First-principles data

With DFT (r2SCAN), we obtain for Ca₃Au₉In₂ in Immm a volume of 22 Å³/atom.
Calculations on Mn3Ir5 in Cmmm with DFT (r2SCAN) yield a states at Fermi level with spin-orbit coupling of 0.77 per eV per atom and a cohesive energy with spin-orbit coupling of 5.54 eV/atom.
With DFT (r2SCAN), we obtain for ScZr6In in P-6m2 a shear modulus of 44.1 GPa, a Young's modulus of 114 GPa, a Poisson ratio of 0.29, a density of 6.37 g/cm³, a hydrostatic bulk modulus of 90.4 GPa and a universal anisotropy index of 0.06.
Calculations on Y₃Ni₈Ir in R-3m with DFT (r2SCAN) yield an elastic constant (C11) of 238 GPa, an elastic constant (C12) of 122 GPa, an elastic constant (C13) of 103 GPa, an elastic constant (C33) of 252 GPa, an elastic constant (C44) of 60.8 GPa and an elastic constant (C14) of 12.9 GPa.
With DFT (r2SCAN), we obtain for BaCaAgAu in Amm2 a permittivity at 633 nm (ε1) of -5.3 and a permittivity at 633 nm (ε2) of 9.0.
With hybrid DFT (HSE06), we obtain for YMnW₂O₈ in P-1 a computed least direct gap of 0.94 eV.
With DFT (r2SCAN), we obtain for YNiAl₄ in Cmcm a unscreened plasma energy of free electrons of 4.34 eV, a least unscreened plasma energy over polarisations of 2.91 eV, a lowest plasmon of 15.64 eV, a sunlight absorbed by an opaque piece of 39 %, a daylight through a 10 nm film of 18 % and a width of hyperbolic range of 0.00 eV.
Calculations on Hf₃PtAl₃Si₂ in P-62m with DFT (r2SCAN) yield a states at the Fermi level of 0.71 per eV per atom.
With r2SCAN+U, we obtain for Tl₃Cu₂O₄ in C2/c a nearest neighbours (Cu–O) of 1.88 Å and a nearest neighbours (Tl–O) of 2.47 Å.
Calculations on Fe₄Ni₅Pt₄ in I4/m with DFT (r2SCAN) yield a volume of 13 Å³/atom.
With DFT (r2SCAN), we obtain for Ca₂AgO₂(AsO₄) in Cmc2₁ a gap slope with pressure of -10.8 meV/GPa, a computed gap slope with log volume of 0.43 eV, a computed least direct gap slope with log volume of -0.46 eV and a hydrostatic bulk modulus of 39.6 GPa.
Calculations on GeS in I4/m with r2SCAN+rVV10 yield an energy above hull of 120 meV/atom, a cohesive energy of 3.75 eV/atom and a density of 3.53 g/cm³. In the lab, GeS (Pnma) shows a cohesive energy of 715 kJ/mol (heats of formation). In the lab, GeS (amorphous) shows a density of 3.31 g/cm³ (freshly precipitated powder).
Calculations on Sr₂NiIrGa₄ in Amm2 with DFT (r2SCAN) yield an electrons per atom (filled shells, Ga 4p) of 2.4 and a band centre from the Fermi level (filled shells, Ga 4p) of -2.88 eV.
With DFT (r2SCAN), we obtain for Ba₂Cu₃Ge₅ in Ibam a permittivity at 633 nm (ε1) of -0.69 and a permittivity at 633 nm (ε2) of 17.
Calculations on CaIr₃Si₂ in Imma with DFT (r2SCAN) yield a shear modulus of 101 GPa, a Young's modulus of 259 GPa, a Poisson ratio of 0.28, a density of 11.6 g/cm³, a hydrostatic bulk modulus of 193 GPa and a universal anisotropy index of 0.09.
With DFT (r2SCAN), we obtain for Ag3BO3 in R32 an interband onset of 0.42 eV, a sunlight absorbed by an opaque piece of 81 %, a daylight through a 10 nm film of 72 %, a width of hyperbolic range of 0.00 eV and a mean interband ε2 from 800 to 2500 nm of 2.9.